monoclinic TaTi$_2$ScN$_4$ (space group P2/m) / DFT-r2SCAN / principal EFG component V$_{zz}$ at the Sc site -0.28 ×10²¹ V/m² / Sc-site field-gradient asymmetry parameter 0.44 / Sc quadrupolar coupling constant C$_Q$ (absolute value) 1.48 MHz / Sc NQR frequency ν$_{NQR}$ (highest line) 0.311 MHz / principal EFG component V$_{zz}$ at the Ta site -4.58 ×10²¹ V/m² / Ta-site field-gradient asymmetry parameter 0.44
orthorhombic Pd$_5$Zr$_2$Hf (space group Pbam) / DFT-r2SCAN / heat of formation -0.7 eV/atom